Simulation summary

compound, system, theory, remark, binding energy (positive if bound) relative to interstitial H 5.5 Å into the Si (Fermi level at the VBM of Si) [eV]
P occupying a lattice site of Si with additional H near the interface between a film of Si4O5N2 and its Si(001) substrate, 7.7 Å into the Si from interface 1, HSE06, one site in one model; its depth differs with its charge; not checked against measurements, -0.42